Calculated properties

tetragonal Pt2BaB2C (I4/mmm, #139)
functional: DFT-HSE06
computed E_gap: 0.00 eV